Simulation summary

Heusler ZrCo2Al by v2-sregTM → DOS within ~0.4 eV of E_F 0.410 states/eV per atom, near-E_F spin polarization 82.10 %, maximum local spin moment 0.678 μ_B
L12 Ni3Fe, molybdenum-for-iron substitution, sublattice concentration 1/8 by rMS-RPBEl → DOS within ~0.4 eV of E_F 0.745 states/eV per atom, near-E_F spin polarization -50.10 %, net μ_spin per cell 36.35 μ_B, maximum local spin moment 3.155 μ_B